Simulation summary

Formula; Space group; Theory; Bulk modulus K [GPa]
InScN2 (indium scandium nitride); Cm; r2SCAN; 142